First-principles data

According to HSE06 hybrid DFT, F migration by the interstitial mechanism in MgO [Fm-3m] (rock-salt, charge -1) has a 3D migration energy barrier E_m of 0.80 eV.
According to HSE06 on a learned potential's paths, calcium vacancy migration in CaGa4O7 [C2/c, #15] (ion charge: 2, path: the easiest) has a migration energy barrier of 3.39 eV.